Formula	Space group	Case	Theory	Volume [Å³ per atom]
ScBr3	P63/m	-	r²SCAN	34.9
intermetallic TaMo₇	P4/mmm	uniaxially strained by -0.8% along [110]	EAM (force field)	15.8